[HSE06 on r2SCAN+rVV10 geometries] rs-GaN with 25 cation% Mg and 12.5 cation% Ta, stress-free, one quasi-random Ga30Mg12Ta6N48 cell (remark: the same calculation in r2SCAN+rVV10 missed its lab check): energy referenced to the wurtzite polymorph = 424.0 meV per formula unit